Relaxed structures from a DFT study of C on As's site next to Te on As's site in InGaAs2 (P-4m2); In and Ga in alternate (001) planes (the real alloy is mostly random)

They can include metastable forms, forms that only their symmetry keeps from distorting, and reference structures, such as a clean host or a free molecule. Many lattices were held, and may come from another functional. Learned potentials proposed many of the starting structures, and made any amorphous part.

A supercell with the defect (30 As, 1 C, 16 Ga, 16 In and 1 Te atoms), relaxed in r2SCAN:
64
Lattice="8.306 -8.306 0 8.306 8.306 0 0 0 11.8449" pbc="T T T"
In 4.15 -4.094 0.007
In 12.459 -0.028 0.002
In 4.193 0.301 0.252
In 4.194 3.868 0.255
Te 8.389 -6.224 1.606
As 12.472 -2.134 1.569
As 4.167 -2.001 1.584
As 8.315 -2.049 1.618
C 4.233 2.087 1.623
As 8.207 2.084 1.6
As 12.39 2.086 1.577
As 8.318 6.213 1.607
Ga 5.943 2.069 2.745
Ga 2.65 2.066 2.866
Ga 2.111 -2.077 2.959
Ga 6.215 -2.063 2.97
Ga 10.421 -2.098 2.957
Ga 10.298 2.067 2.958
Ga 6.215 6.198 2.957
Ga 14.357 2.073 3.068
As 10.439 -4.208 4.271
As 6.238 -4.139 4.346
As 2.142 0.032 4.271
As 6.213 0.042 4.271
As 10.38 -0.015 4.318
As 14.54 -0.031 4.336
As 6.221 4.093 4.266
As 10.383 4.147 4.32
In 8.358 -4.165 5.904
In 4.146 -4.135 5.936
In 0.049 0.035 5.894
In 4.18 0.006 5.92
In 8.287 0.019 5.9
In 12.452 0.007 5.932
In 4.181 4.167 5.91
In 8.289 4.154 5.902
As 8.336 -6.224 7.525
As 4.161 -2.061 7.522
As 8.323 -2.074 7.521
As 12.47 -2.077 7.516
As 4.171 2.087 7.52
As 8.305 2.084 7.519
As 12.465 2.085 7.522
As 8.317 6.244 7.515
Ga 6.247 -6.238 8.865
Ga 2.102 -2.063 8.901
Ga 10.42 -2.107 8.903
Ga 6.223 -2.049 8.898
Ga 2.1 2.068 8.904
Ga 6.24 2.069 8.91
Ga 10.384 2.067 8.88
Ga 6.22 6.185 8.896
As 6.211 -4.154 10.224
As 10.386 -0.015 10.244
As 14.52 -0.018 10.221
As 10.389 4.149 10.241
As 10.501 -4.187 10.302
As 2.196 0.015 10.301
As 6.182 0.021 10.31
As 6.179 4.117 10.308
In 8.333 -3.982 11.715
In 8.334 8.161 11.717
In 8.306 0.028 11.842
In 8.305 4.139 11.834

A supercell with the defect (30 As, 1 C, 16 Ga, 16 In and 1 Te atoms), relaxed in HSE06:
64
Lattice="8.306 -8.306 0 8.306 8.306 0 0 0 11.8449" pbc="T T T"
In 4.149 -4.094 0.008
In 12.459 -0.029 0.001
In 4.191 0.303 0.254
In 4.192 3.869 0.257
Te 8.392 -6.225 1.605
As 12.472 -2.133 1.567
As 4.167 -2 1.581
As 8.317 -2.049 1.612
C 4.231 2.089 1.616
As 8.207 2.084 1.599
As 12.393 2.085 1.573
As 8.317 6.214 1.603
Ga 5.937 2.067 2.741
Ga 2.656 2.065 2.865
Ga 2.11 -2.077 2.959
Ga 6.217 -2.064 2.968
Ga 10.422 -2.099 2.958
Ga 10.299 2.066 2.958
Ga 6.216 6.197 2.958
Ga 14.364 2.072 3.066
As 10.44 -4.21 4.274
As 6.239 -4.14 4.349
As 2.141 0.034 4.274
As 6.212 0.043 4.273
As 10.38 -0.015 4.323
As 14.542 -0.03 4.34
As 6.219 4.091 4.269
As 10.383 4.147 4.323
In 8.359 -4.166 5.903
In 4.147 -4.136 5.935
In 0.05 0.035 5.896
In 4.18 0.004 5.919
In 8.285 0.021 5.9
In 12.453 0.006 5.93
In 4.181 4.167 5.911
In 8.288 4.151 5.9
As 8.335 -6.223 7.522
As 4.162 -2.061 7.519
As 8.323 -2.074 7.515
As 12.47 -2.077 7.512
As 4.17 2.086 7.516
As 8.303 2.085 7.517
As 12.465 2.085 7.517
As 8.316 6.243 7.51
Ga 6.245 -6.237 8.865
Ga 2.101 -2.064 8.899
Ga 6.224 -2.051 8.899
Ga 10.418 -2.107 8.902
Ga 2.1 2.068 8.904
Ga 6.238 2.068 8.911
Ga 10.384 2.068 8.88
Ga 6.22 6.186 8.896
As 6.212 -4.154 10.23
As 10.386 -0.014 10.247
As 14.521 -0.017 10.226
As 10.389 4.149 10.246
As 10.501 -4.186 10.306
As 2.195 0.016 10.304
As 6.179 0.02 10.316
As 6.177 4.117 10.314
In 8.334 -3.986 11.717
In 8.335 8.164 11.719
In 8.305 0.029 11.841
In 8.304 4.138 11.834

A supercell with the defect (30 As, 1 C, 16 Ga, 16 In and 1 Te atoms), relaxed in PBEsol:
64
Lattice="8.306 -8.306 0 8.306 8.306 0 0 0 11.8449" pbc="T T T"
In 4.149 -4.091 0.009
In 12.46 -0.026 0.001
In 4.191 0.309 0.255
In 4.194 3.867 0.257
Te 8.398 -6.222 1.613
As 12.472 -2.134 1.566
As 4.167 -1.994 1.584
As 8.316 -2.045 1.62
C 4.231 2.092 1.619
As 8.201 2.088 1.603
As 12.388 2.088 1.577
As 8.317 6.214 1.607
Ga 5.933 2.062 2.737
Ga 2.655 2.06 2.858
Ga 2.111 -2.082 2.958
Ga 6.216 -2.064 2.97
Ga 10.423 -2.105 2.958
Ga 10.295 2.063 2.959
Ga 6.215 6.19 2.956
Ga 14.365 2.07 3.065
As 10.437 -4.218 4.269
As 6.241 -4.139 4.347
As 2.142 0.032 4.267
As 6.21 0.046 4.268
As 10.38 -0.019 4.319
As 14.542 -0.035 4.334
As 6.223 4.081 4.262
As 10.385 4.144 4.321
In 8.359 -4.163 5.905
In 4.149 -4.133 5.935
In 0.05 0.04 5.892
In 4.177 0.009 5.919
In 8.285 0.025 5.899
In 12.455 0.012 5.929
In 4.182 4.17 5.905
In 8.289 4.154 5.9
As 8.336 -6.221 7.526
As 4.161 -2.057 7.523
As 8.323 -2.069 7.52
As 12.471 -2.074 7.513
As 4.169 2.092 7.519
As 8.303 2.087 7.52
As 12.464 2.088 7.522
As 8.315 6.247 7.511
Ga 6.246 -6.24 8.866
Ga 2.099 -2.065 8.9
Ga 6.225 -2.051 8.9
Ga 10.42 -2.111 8.903
Ga 2.099 2.065 8.904
Ga 6.237 2.066 8.91
Ga 10.383 2.065 8.881
Ga 6.22 6.183 8.895
As 6.211 -4.156 10.226
As 10.386 -0.016 10.244
As 14.521 -0.02 10.222
As 10.389 4.148 10.242
As 10.505 -4.19 10.306
As 2.2 0.015 10.304
As 6.177 0.021 10.316
As 6.175 4.115 10.311
In 8.334 -3.983 11.719
In 8.335 8.168 11.722
In 8.306 0.031 11.842
In 8.304 4.141 11.832

A supercell with the defect (30 As, 1 C, 16 Ga, 16 In and 1 Te atoms), relaxed in RPBE:
64
Lattice="8.306 -8.306 0 8.306 8.306 0 0 0 11.8449" pbc="T T T"
In 4.149 -4.09 0.01
In 12.46 -0.021 0.001
In 4.191 0.308 0.253
In 4.193 3.871 0.259
Te 8.399 -6.221 1.616
As 12.472 -2.13 1.563
As 4.166 -1.994 1.582
As 8.316 -2.045 1.622
C 4.23 2.091 1.617
As 8.201 2.088 1.605
As 12.387 2.09 1.577
As 8.317 6.217 1.61
Ga 5.936 2.061 2.739
Ga 2.649 2.061 2.86
Ga 2.109 -2.081 2.959
Ga 6.216 -2.065 2.97
Ga 10.423 -2.105 2.959
Ga 10.293 2.062 2.959
Ga 6.214 6.19 2.957
Ga 14.368 2.068 3.061
As 10.431 -4.219 4.267
As 6.243 -4.141 4.344
As 2.137 0.034 4.266
As 6.214 0.046 4.267
As 10.381 -0.02 4.318
As 14.544 -0.037 4.333
As 6.226 4.077 4.26
As 10.384 4.143 4.32
In 8.359 -4.159 5.907
In 4.149 -4.132 5.933
In 0.051 0.041 5.893
In 4.178 0.009 5.918
In 8.285 0.025 5.901
In 12.455 0.014 5.929
In 4.182 4.171 5.902
In 8.289 4.157 5.903
As 8.335 -6.22 7.527
As 4.162 -2.058 7.523
As 8.324 -2.069 7.523
As 12.471 -2.075 7.512
As 4.169 2.092 7.519
As 8.302 2.088 7.522
As 12.464 2.089 7.522
As 8.314 6.249 7.514
Ga 6.246 -6.242 8.865
Ga 2.098 -2.065 8.899
Ga 6.226 -2.053 8.901
Ga 10.42 -2.114 8.903
Ga 2.099 2.065 8.904
Ga 6.237 2.065 8.912
Ga 10.383 2.064 8.881
Ga 6.22 6.18 8.896
As 6.21 -4.16 10.226
As 10.386 -0.018 10.241
As 14.52 -0.02 10.22
As 10.389 4.147 10.241
As 10.51 -4.189 10.306
As 2.206 0.012 10.301
As 6.175 0.015 10.315
As 6.172 4.117 10.312
In 8.335 -3.981 11.718
In 8.338 8.168 11.718
In 8.307 0.032 11.841
In 8.305 4.144 11.832
